P on Al's site in wurtzite AlN (P63mc) (net spin 1 μB at charge -1 and 0 μB at charge -2) was studied in DD-r2SCAN + one-dimensional multiphonon theory with HSE06 coupling (remark: one charge is never the lowest (negative U); such values missed their lab check badly, and real capture can be far faster), where its direct multiphonon capture cross-section at 300 K (electron capture at charge -1) equals 3.2e-18 cm².